DFT (r2SCAN) gives MnPd3O6 (space group Cmmm) a magnetic moment of 0.45 μB per atom. DFT (LDA) predicts that MgMnNi4Au2N2 (space group I4/mmm) (-1% (100) biaxial strain) (remark: not the ground state) has a magnetic moment of 0.35 μB per atom. LAK predicts that FePdPt2 (space group P4/mmm) (+1.5% [110] uniaxial strain) has a magnetic moment of 1.20 μB per atom. TM gives Li2CrOF5 (space group Cm) a magnetic moment of 0.11 μB per atom. PBEsol+SOC gives CoNi8 (space group I4/mmm) a magnetic moment of 0.74 μB per atom. DFT (LDA) predicts that CaTiZnGa (space group F-43m) has a magnetic moment of 0.00 μB per atom. r2SCAN+D3(BJ) gives Ta2VCu (space group P42/mmc) a magnetic moment of 0.32 μB per atom. PBEsol+SOC predicts that γ′-Ni3Ga has a magnetic moment of 0.18 μB per atom. Experiment gives Ni3Ga (Pm-3m) a saturation moment per atom of 0.029 μB (doped with 0.1 at.% Fe; printed per Fe atom, magnetization). DFT (r2SCAN) gives Nb2Mn3Sn (space group R-3m) a magnetic moment of 0.95 μB per atom. DFT-PBEsol gives Fe2BC (space group Amm2) a magnetic moment of 0.55 μB per atom. rMS-RPBEl gives ErAuCu4 (space group F-43m) a magnetic moment of 0.45 μB per atom. DFT (LDA) predicts that Ni3AgN (space group Pm-3m) (+3% (001) biaxial strain) has a magnetic moment of 0.00 μB per atom. SOGGA11-X gives MnHgCl2 (space group C2/m) (+0.8% biaxial strain in the (010) plane) a magnetic moment of 0.00 μB per atom. DFT (r2SCAN) predicts that Sc3CoNi2 (space group P4/mmm) has a magnetic moment of 0.15 μB per atom. optB86b-vdW+SOC predicts that Ti2CrN (space group R-3m) has a magnetic moment of 0.34 μB per atom. WC predicts that L12 PtNi3 (space group Pm-3m) (+0.5% (001) biaxial strain) has a magnetic moment of 0.60 μB per atom. Experimentally, unstrained PtNi3 (Cu3Au type (L1_2), ordered, Pm-3m) has a saturation moment per atom of 0.38 μB (annealed, ordered; extrapolated to 0 K).